Rb4CaF5 (space group I4/m) by r²SCAN → volume 25.3 Å³/atom